Computed values

orthorhombic Mo₇S₁₃ (space group Pmma, no. 51) by r²SCAN+D4 → density 4.86 g/cm³, energy above competing phases 74 meV/atom, states at Fermi level 0.10 per eV per atom
CsTh2Te3 (space group P-3m1) by PBEsol → density 7.50 g/cm³, energy above competing phases 32 meV/atom, states at Fermi level 0.50 per eV per atom
Ni9Zn2Ga7 (space group Cmmm) by r2SCAN → density 8.92 g/cm³, energy above competing phases 27 meV/atom, cohesive energy 3.93 eV/atom, states at Fermi level 0.46 per eV per atom
cubic Ti₃WC₄ (space group Pm3̄m, no. 221) by r2SCAN → density 7.71 g/cm³, energy above competing phases 24 meV/atom, cohesive energy 7.34 eV/atom, states at Fermi level 0.30 per eV per atom